1. CuZn2GaS4 [I-42m], -1% uniaxial strain along [001]: r2SCAN meta-GGA (remark: without LO-TO splitting) top zone-centre optical mode 354 1/cm